Ni3AlAg2Cu9 (Cm) by HISS (remark: doubtful: it includes the strain energy of another functional's geometry) → mixing enthalpy with respect to R3m NiAgCu3 and R3m NiAlCu3 -27.09 meV per atom